Computed values

Q: What does r²SCAN give for the (111) surface of tetragonal La1 Pt2 Si2 (P4/nmm)?
A: The surface energy γ is 1.33 J/m^2.

Task: estimate the r²SCAN result for Zn2PI (I-42d).
Answer: Debye-averaged speed of sound 2.34 km/s, maximum speed of sound in any direction 4.16 km/s, min. single-crystal sound speed (all directions) 1.77 km/s, polycrystalline acoustic impedance 18.3 MRayl and minimum lattice thermal conductivity at 300 K (Cahill model) 0.50 W m-1 K-1

Q: What does r²SCAN give for the (010) surface of orthorhombic Cd5 Li2 O5 (Amm2)?
A: The surface energy γ is 0.83 J/m^2.

Task: estimate the r2SCAN+rVV10 result for NaReO4 (I41/a).
Answer: net magnetic moment μ 0.00 μB/atom

Task: estimate the r2SCAN+rVV10 result for orthorhombic Ge1 O8 Ti3 (Immm).
Answer: G 124 GPa and E 318 GPa

Q: What does r²SCAN give for orthorhombic Al3 Pd5 (Pbam)?
A: The density ρ is 8.91 g cm⁻³, the formation energy with respect to competing phases is 0 meV atom⁻¹, the E_coh per atom is 4.76 eV atom⁻¹ and the DOS at EF is 0.35 per eV per atom.
Experimentally, it has a density of 9.073 g/cm³ (X-ray).

Task: estimate the Boltzmann equation in r2SCAN+rVV10, with Tm's mass set to 123.2 result for Tm2SnTe (R-3m) (temperature: 300, mass of: Tm, mass: 123.2) (remark: without scattering by electrons; metallic, and in good metals electrons carry most of the heat; the lattice part leaves out scattering by electrons, so may be too high).
Answer: b-direction κph at 300 K from the Peierls–Boltzmann equation at the r²SCAN level, with one element assigned a different atomic mass 12.54 W m-1 K-1 and lattice thermal conductivity along the c axis at 300 K (BTE, r2SCAN, one element's mass modified) 12.69 W m-1 K-1

Task: estimate the r2SCAN's bands fitted to HSE06's (with spin-orbit coupling) result for tetragonal Ag1 Cd1 Cu1 Se4 Si1 (I-4).
Answer: E_CBM − E_VBM of the bands used (HSE06+SOC) 1.33 eV

Task: estimate the r2SCAN, with independent particles result for tetragonal Ir2 P1 Y1 (I4_1/amd).
Answer: thin-film extinction coefficient (k) at λ = 365 nm 2.37 and optical constant n of the film at a wavelength of 365 nm 2.54

Task: estimate the r2SCAN+rVV10 result for the (120) surface of ZrSn2Se4 (Pbam).
Answer: surface energy γ 0.23 J/m^2

Q: What does r2SCAN+rVV10 give for orthorhombic N1 Pt1 Ti3 (Cmcm)?
A: The formation energy per atom is -1.34 eV atom⁻¹.

Task: estimate the Boltzmann equation in r2SCAN+U result for orthorhombic perovskite ScCrO3 (temperature: 300).
Answer: average phonon linewidth-to-frequency ratio at 300 K from the Boltzmann transport equation with r2SCAN+U 2.25 % and wave-like tunneling fraction of the lattice thermal conductivity at 300 K from the Boltzmann transport equation with r2SCAN+U 11.23 %

Task: estimate the r²SCAN result for tetragonal Al1 Pu2 Si2 (P4/mbm).
Answer: atomic volume 20.4 Å³ per atom

Q: What does r2SCAN+rVV10 give for tetragonal Ag1 In2 P1 S2 (I-4m2)?
A: The lattice thermal conductivity along the most conductive direction at 300 K (BTE, r2SCAN) is 1.97 W m-1 K-1.

Q: What does r2SCAN+rVV10 give for the (11-1) surface of monoclinic Hg2 Se3 Te1 Zn2 (C2)?
A: The surface energy γ is 0.38 J/m^2.

Task: estimate the r2SCAN+rVV10 result for cubic Cd1 Mg3 S4 (P-43m).
Answer: theoretical direct band gap 3.27 eV

Task: estimate the G0W0 with spin-orbit coupling result for NbSiO4 (Pmmn).
Answer: theoretical electronic band gap 2.48 eV

Task: estimate the r2SCAN+rVV10 result for the (010) surface of B2F4 (P21/c).
Answer: surface energy γ 0.16 J/m^2

Task: estimate the r2SCAN with the coupling to phonons result for Ta7Ni6 (R-3m).
Answer: linear specific heat coefficient at the r2SCAN level 41.83 mJ/(mol K²)

Task: estimate the r²SCAN result for cubic Ca3 O12 Ti5 (Ia-3d).
Answer: formation energy per atom -3.35 eV atom⁻¹

Q: What does r2SCAN+D4 give for the (0001) surface of trigonal Hg1 P2 (P-3m1)?
A: The surface energy γ is 0.17 J/m^2.

Task: estimate the HSE06+D3 result for trigonal S2 Sc2 Se1 (P-3m1).
Answer: theoretical electronic band gap 1.84 eV

Q: What does r²SCAN give for lacunar spinel GaTa4Se8?
A: The hyperbolic window width ΔE is 0.00 eV, the C*ab is 3, the lightness index L* is 65, the a* is 3, the yellowness (b*) is 2 and the plasma energy (minimum over polarisation directions) is 1.29 eV.

Q: What does r²SCAN give for hexagonal Cr1 Ru3 (P6_3/mmc)?
A: The atomic volume is 13.4 Å³ per atom.

Task: estimate the GGA-PBEsol result for tetragonal C1 Co1 Er1 (P4_2/mmc) (wavelength: 633, thickness: 10).
Answer: yellowness (b*) 0.0, C*ab 3, integrated solar absorptance A_sol of an optically flat surface 47 %, visible light transmission (VLT) at 10 nm film thickness 26 %, hyperbolic window width ΔE 0.08 eV and reflectance contrast between polarisations at 633 nm 2 points

Q: What does TASK give for rhombohedral Cd1 O4 Ra3 (R-3c)?
A: The theoretical Eg^dir − Eg (TASK) is 0.00 eV.

Q: What does Boltzmann equation in r2SCAN+rVV10 give for Gd3AlO (Pm-3m)?
A: The wave-like tunneling fraction of the lattice thermal conductivity at 300 K from the Boltzmann transport equation with r2SCAN is 1.09 % and the mean phonon Γ/ω at 300 K (r2SCAN BTE) is 0.68 %.

Q: What does GGA-PBEsol give for cubic Ir3 Ti4 W1 (Im-3m)?
A: The formation energy per atom is -0.72 eV atom⁻¹.

Q: What does r²SCAN give for rhombohedral O12 V1 Y6 (R-3)?
A: The atomic volume is 13.1 Å³ per atom.

Q: What does r2SCAN+rVV10 give for SiS2 (P21/c)?
A: The density ρ is 2.23 g cm⁻³, the formation energy with respect to competing phases is -460 meV atom⁻¹ and the E_coh per atom is 4.41 eV atom⁻¹.
Experiment gives SiS2 (Ibam) a cohesive energy of 4.21 eV per atom (heats of formation). Experiment gives SiS2 (orthorhombic, Ibam) a density of 2.02 g/cm³.

Task: estimate the HSE06 result for cotunnite HfO2.
Answer: lattice thermal conductivity along the most conductive direction at 300 K from the Boltzmann transport equation with HSE06 8.20 W m-1 K-1

Task: estimate the r²SCAN result for rhombohedral O9 Sc4 Sr3 (R32).
Answer: bulk modulus B 136 GPa